At the r²SCAN+rVV10 level, acetone adsorbed on hydroxylated monoclinic HfO2(-111), with 2.3 terminal OH and 2.3 bridging OH per nm² (adsorbed without dissociation, 0.76/nm²) (remark: a bond of the surface opens) shows a shortest adsorbate–surface O–Hf distance of 2.04 angstrom, a shortest adsorbate–surface C–O distance of 1.53 angstrom, a largest C-O bond length change, adsorbed minus free molecule of 0.152 angstrom and a largest C-C bond length change upon adsorption of 0.011 angstrom.